Simulation summary

* (101)-oriented alpha-cristobalite SiO$_{2}$ with 4.9 Q3 Si-OH surface sites per nm², band of the Si-O stretch of O bonded to Mo and Si (mixed with the Mo-O stretch of O bonded to Mo and Si; one mode per cell) at the reacting site after the step O-MoCl4* + NH3 → O-MoCl3(NH2)* + HCl (earlier: MoCl5 binds at O-H and loses Cl as HCl), 1.6 nm² per periodic cell: PBEsol (remark: not checked against measurements; the product may have lower forms) IR intensity per cell from the dynamic dipole normal to the surface 390 km/mol
* β-Si$_{3}$N$_{4}$(0001) surface terminated with 6.0 NH$_{2}$ and 6.0 NH per nm², band of the antisymmetric Si-N stretch of NH2 bonded to two Si (one mode per cell) at the reacting site after the step N-H* + MoCl5 → N-MoCl4* + HCl, 1.5 nm² per periodic cell: r2SCAN+rVV10 (remark: not checked against measurements; other bonds also changed, which the equation doesn't show; the product may have lower forms; less sure, as it couples to atoms that were held) IR intensity per cell from the dynamic dipole normal to the surface 0.8 km/mol
* clean Si(001)-(2×1) surface, band of the bend of GeH bonded to three Si (2 modes per cell) at the reacting site after the step SnH4(g) → SnH3* + H* (at neighbouring atoms of two dimers in one row (bare Ge and bare Ge)), 2.4 nm² per periodic cell: PBEsol (remark: not checked against measurements; the product may have lower forms) IR intensity per cell from the dynamic dipole normal to the surface 0.3 km/mol